Calculated properties

Formula & Symmetry & Case & Theory & Remark & Result \\
\hline
magnesium zinc selenide (Mg4ZnSe5) & R3m, no. 160 & temperature: 300, mass of: Mg, mass: 65.4 & Boltzmann equation in r2SCAN, with Mg's mass set to 65.4 & - & average lattice thermal conductivity at 300 K (BTE, r2SCAN) with the atomic mass of one element changed 12.09 W m-1 K-1; lattice thermal conductivity along the most conductive direction at 300 K (BTE, r2SCAN, atomic mass of one element changed) 12.96 W m-1 K-1; κ_lat along the lowest-conductivity axis (T = 300 K, BTE, r²SCAN, mass of one atomic species changed) 10.34 W m-1 K-1; r2SCAN-BTE phonon thermal conductivity anisotropy factor (highest/lowest direction) at 300 K after changing the atomic mass of one element 1.25; direction-averaged κL at 300 K without isotope scattering (r2SCAN phonon BTE, modified atomic mass for one element) 12.71 W m-1 K-1; r²SCAN BTE mode-averaged phonon linewidth normalized by frequency at 300 K with mass substitution on one element 0.94 % \\
pyrochlore Mn2Y2O7 & - & temperature: 300, mass of: Y, mass: 175.0 & Boltzmann equation in r2SCAN, with Y's mass set to 175 & without scattering by spins & average lattice thermal conductivity at 300 K (BTE, r2SCAN) with the atomic mass of one element changed 5.60 W m-1 K-1; lattice thermal conductivity along the most conductive direction at 300 K (BTE, r2SCAN, atomic mass of one element changed) 5.60 W m-1 K-1; κ_lat along the lowest-conductivity axis (T = 300 K, BTE, r²SCAN, mass of one atomic species changed) 5.60 W m-1 K-1; r2SCAN-BTE phonon thermal conductivity anisotropy factor (highest/lowest direction) at 300 K after changing the atomic mass of one element 1.00; direction-averaged κL at 300 K without isotope scattering (r2SCAN phonon BTE, modified atomic mass for one element) 5.61 W m-1 K-1; κL along a at 300 K (BTE, r2SCAN, one element's mass modified) 5.60 W m-1 K-1 \\
Fe2ZnCu6Ge3S12 & I-4, no. 82 & temperature: 300, mass of: Ge, mass: 118.7 & Boltzmann equation in r2SCAN, with Ge's mass set to 118.7 & without scattering by spins & average lattice thermal conductivity at 300 K (BTE, r2SCAN) with the atomic mass of one element changed 7.96 W m-1 K-1; lattice thermal conductivity along the most conductive direction at 300 K (BTE, r2SCAN, atomic mass of one element changed) 8.16 W m-1 K-1; κ_lat along the lowest-conductivity axis (T = 300 K, BTE, r²SCAN, mass of one atomic species changed) 7.57 W m-1 K-1; r2SCAN-BTE phonon thermal conductivity anisotropy factor (highest/lowest direction) at 300 K after changing the atomic mass of one element 1.08; direction-averaged κL at 300 K without isotope scattering (r2SCAN phonon BTE, modified atomic mass for one element) 8.05 W m-1 K-1; κL along a at 300 K (BTE, r2SCAN, one element's mass modified) 8.16 W m-1 K-1 \\
Cd2Ge2As3P & C2 & temperature: 300, mass of: Ge, mass: 118.7 & Boltzmann equation in r2SCAN+rVV10, with Ge's mass set to 118.7 & - & average lattice thermal conductivity at 300 K (BTE, r2SCAN) with the atomic mass of one element changed 8.24 W m-1 K-1; lattice thermal conductivity along the most conductive direction at 300 K (BTE, r2SCAN, atomic mass of one element changed) 8.43 W m-1 K-1; κ_lat along the lowest-conductivity axis (T = 300 K, BTE, r²SCAN, mass of one atomic species changed) 7.96 W m-1 K-1; r2SCAN-BTE phonon thermal conductivity anisotropy factor (highest/lowest direction) at 300 K after changing the atomic mass of one element 1.06; direction-averaged κL at 300 K without isotope scattering (r2SCAN phonon BTE, modified atomic mass for one element) 8.38 W m-1 K-1; r²SCAN BTE mode-averaged phonon linewidth normalized by frequency at 300 K with mass substitution on one element 1.20 % \\
chalcopyrite SnCdP2 & - & temperature: 300, mass of: Sn, mass: 72.6 & Boltzmann equation in r2SCAN, with Sn's mass set to 72.6 & - & average lattice thermal conductivity at 300 K (BTE, r2SCAN) with the atomic mass of one element changed 13.30 W m-1 K-1; lattice thermal conductivity along the most conductive direction at 300 K (BTE, r2SCAN, atomic mass of one element changed) 13.36 W m-1 K-1; κ_lat along the lowest-conductivity axis (T = 300 K, BTE, r²SCAN, mass of one atomic species changed) 13.27 W m-1 K-1; r2SCAN-BTE phonon thermal conductivity anisotropy factor (highest/lowest direction) at 300 K after changing the atomic mass of one element 1.01; direction-averaged κL at 300 K without isotope scattering (r2SCAN phonon BTE, modified atomic mass for one element) 13.73 W m-1 K-1; r²SCAN BTE mode-averaged phonon linewidth normalized by frequency at 300 K with mass substitution on one element 0.60 % \\
CdGaSbTe & R3m & temperature: 300, mass of: Cd, mass: 200.6 & Boltzmann equation in r2SCAN+rVV10, with Cd's mass set to 200.6 & - & average lattice thermal conductivity at 300 K (BTE, r2SCAN) with the atomic mass of one element changed 5.87 W m-1 K-1; lattice thermal conductivity along the most conductive direction at 300 K (BTE, r2SCAN, atomic mass of one element changed) 6.42 W m-1 K-1; κ_lat along the lowest-conductivity axis (T = 300 K, BTE, r²SCAN, mass of one atomic species changed) 4.76 W m-1 K-1; r2SCAN-BTE phonon thermal conductivity anisotropy factor (highest/lowest direction) at 300 K after changing the atomic mass of one element 1.35; direction-averaged κL at 300 K without isotope scattering (r2SCAN phonon BTE, modified atomic mass for one element) 5.98 W m-1 K-1; r²SCAN BTE mode-averaged phonon linewidth normalized by frequency at 300 K with mass substitution on one element 1.58 % \\